First-principles data

[PET-OMat-S (machine-learned potential)] Ti3Zr3Si2P (space group P-62m, no. 189): lowest optical phonon frequency at Γ (imaginary shown as negative) = 159.0 cm-1
[DFT-HSE06] PtCs2F2Br2 (space group Pmm2, no. 25): computed electronic band gap = 3.48 eV
[DFT-HSE06] wolframite-type TaScO4 (space group P2/c, no. 13), -3% strain applied along the [010] axis: V/N = 11.5 Å^3/atom
[DFT-PBEsol] RhScLi2O4 (space group P2/m, no. 10): ΔH_f = -2.20 eV per atom
[DFT-PBEsol] GeN3Cl (space group P21/m, no. 11) (remark: without LO-TO splitting): highest phonon wavenumber at q = 0 (without LO–TO splitting) = 2147 cm-1
[DFT-HSE06] MgCa2Ba (space group Fm-3m, no. 225) (remark: doubtful): mean Fermi velocity ⟨v_F⟩ = 4.137 10⁵ m/s
[PET-OMat-S (machine-learned potential)] WZn2MgN4 (space group I-42m, no. 121): bulk elastic modulus = 132 GPa
[WC] Cs3NaMoWO8 (space group P3m1): computed electronic band gap = 4.77 eV